Computed values

1. alpha-Al2O3 in R-3c, Ga on Al's site next to Si on Al's site, charge 0, spin 1/2, about C3 symmetry, nucleus: Si with 6 O at 1.81 to 1.82 Å, part of the defect, 2.9 Å from the atom with the most spin: r²SCAN on HSE06 geometries (remark: this charge is never the stable one) net spin on the atom (in its Voronoi cell) -0.001 electrons
2. 4H-SiC, Ru in an interstitial position (Ruᵢ), 4H polytype, charge -1, spin 1/2, about C1 symmetry, nucleus: Si with 4 C at 1.86 to 2.01 Å and 1 Ru at 2.28 Å, 2.28 Å from the atom with the most spin: DD-PBE0 on HSE06 geometries net spin on the atom (in its Voronoi cell) 0.009 electrons
3. zircon-type HfSiO₄, Si-Y pair (Si_Hf–Y_Hf), charge -2, spin 1/2, about C1 symmetry, nucleus: Hf with 8 O at 2.03 to 2.31 Å, 3.45 Å from the atom with the most spin: PBEsol on HSE06 geometries net spin on the atom (in its Voronoi cell) 0.002 electrons
4. ZrSiO₄ in I4₁/amd, vacancy-vacancy pair (V_O–V_O), charge +1, spin 1/2, about C2v symmetry, nucleus: Si with 2 O at 1.65 Å, with the most spin: DD-PBE0 on HSE06 geometries net spin on the atom (in its Voronoi cell) 0.361 electrons
5. monoclinic ZrO₂, F-N pair (F_O–N_O), charge +1, spin 1/2, on the O site with 3 Zr at a mean 2.09 Å and the O site with 3 Zr at a mean 2.09 Å, about C1 symmetry, nucleus: Zr with 5 O at 2.05 to 2.22 Å, 1 N at 2.13 Å and 1 F at 2.35 Å, 2.13 Å from the atom with the most spin: DD-PBE0 on HSE06 geometries (remark: this charge is never the stable one) net spin on the atom (in its Voronoi cell) -0.005 electrons
6. m-HfO₂, F-Nb pair (F_O–Nb_Hf), charge 0, spin 1, on the O site with 3 Hf at a mean 2.08 Å, about C1 symmetry, nucleus: Hf with 7 O at 2.05 to 2.26 Å, 3.35 Å from the atom with the most spin: r²SCAN on HSE06 geometries net spin on the atom (in its Voronoi cell) 0.009 electrons
7. hexagonal La2O3 in P-3m1, Y on La's site next to interstitial O, charge -1, spin 1/2, about Cs symmetry, nucleus: La with 7 O at 2.28 to 2.77 Å, 4.65 Å from the atom with the most spin: r²SCAN on HSE06 geometries (remark: this charge is never the stable one) net spin on the atom (in its Voronoi cell) 0.002 electrons
8. c-Si, Ge-Se pair (Ge_Si–Se_Si), charge +1, spin 1/2, about C3v symmetry, nucleus: Si with 3 Si at 2.34 to 2.35 Å and 1 Se at 2.51 Å, 4.21 Å from the atom with the most spin, mean of 3 alike: HSE (remark: probably depends on the cell's size) net spin on the atom (in its Voronoi cell) 0.102 electrons, net s spin on the atom (in its PAW sphere) 0.003 electrons, net p spin on the atom (in its PAW sphere) 0.035 electrons
9. beta-Si₃N₄, Si-Si pair (Si_N–Si_N), charge +1, spin 1/2, on the N site with 3 Si at a mean 1.73 Å and the N site with 3 Si at a mean 1.73 Å, about C3 symmetry, nucleus: Si with 4 Si at 2.20 to 2.43 Å, part of the defect and with the most spin: DD-PBE0 on HSE06 geometries (remark: this charge is never the stable one) net spin on the atom (in its Voronoi cell) 0.326 electrons
10. zinc-blende SiGe in F-43m, Cd on Si's site, an ordered alloy, charge 0, spin 1, about C3v symmetry, nucleus: Cd with 4 Ge at 2.50 to 2.60 Å, part of the defect, 2.6 Å from the atom with the most spin: PBEsol on HSE06 geometries (remark: the ground state is unsure; probably depends on the cell's size) net spin on the atom (in its Voronoi cell) 0.143 electrons
11. zinc-blende GaP, Cr atom occupying a Ga lattice site (Cr_Ga), charge 0, spin 3/2, about C3v symmetry, nucleus: P with 3 Ga at 2.35 Å and 1 Cr at 2.38 Å, 2.38 Å from the atom with the most spin: HSE net spin on the atom (in its Voronoi cell) 0.001 electrons, net s spin on the atom (in its PAW sphere) -0.002 electrons, net p spin on the atom (in its PAW sphere) -0.028 electrons, net d spin on the atom (in its PAW sphere) 0.006 electrons
12. β-Ga₂O₃ in C2/m, Fe-Mg pair (Fe_Ga–Mg_Ga), charge +1, spin 3/2, on the Ga site with 6 O at a mean 2.00 Å and the Ga site with 6 O at a mean 2.00 Å, about C1 symmetry, nucleus: Mg with 6 O at 1.97 to 2.20 Å, part of the defect, 3.08 Å from the atom with the most spin: DD-PBE0 on HSE06 geometries (remark: the ground state is unsure) net spin on the atom (in its Voronoi cell) 0.004 electrons
13. diamond-cubic Ge in Fd-3m, C on Ge's site next to N on Ge's site, at the measured lattice, charge 0, spin 1/2, about C3v symmetry, nucleus: Ge with 4 Ge at 2.44 to 2.47 Å, 3.54 Å from the atom with the most spin, mean of 3 alike: PBEsol on HSE06 geometries net spin on the atom (in its Voronoi cell) 0.033 electrons
14. C in Fd3̄m, Ti substitutional (Ti_C), charge +1, spin 1/2, about C1 symmetry, nucleus: C with 4 C at 1.52 to 1.55 Å, 3.86 Å from the atom with the most spin, the higher in isotropic coupling's size of 2 such: r²SCAN on HSE06 geometries net spin on the atom (in its Voronoi cell) 0.025 electrons
15. zinc-blende GaAs in F4̄3m, Si-vacancy pair (Si_Ga–V_Ga), charge 0, spin 1, about C1 symmetry, nucleus: Si with 4 As at 2.36 to 2.40 Å, part of the defect, 6.11 Å from the atom with the most spin: r²SCAN on HSE06 geometries (remark: the ground state is unsure) net spin on the atom (in its Voronoi cell) 0.009 electrons
16. wurtzite GaN, F-F pair (F_N–F_N), charge +1, spin 1/2, about C1 symmetry, nucleus: Ga with 3 N at 1.97 to 1.99 Å and 1 Ga at 2.51 Å, 3.13 Å from the atom with the most spin: r²SCAN on HSE06 geometries (remark: this charge is never the stable one) net spin on the atom (in its Voronoi cell) 0.042 electrons